First-principles data

- cubic AgW3 intermetallic in Fm-3m: r²SCAN (remark: doubtful: it includes the strain energy of another functional's geometry) energy of mixing from W and Ag in the Im-3m structure 722.9 meV/atom
- AgW in Pm-3m: r²SCAN (remark: doubtful: it includes the strain energy of another functional's geometry) energy of mixing from W and Ag in the Im-3m structure 1264 meV/atom